nickel monoaluminide (NiAl) [Pm-3m, #221], vacancy-mediated migration of tin, replacing aluminum, with an aluminum-site vacancy as its partner by r2SCAN (remark: this method missed its lab check; an upper bound) -> activation energy of diffusion at a fixed vacancy concentration 1.79 eV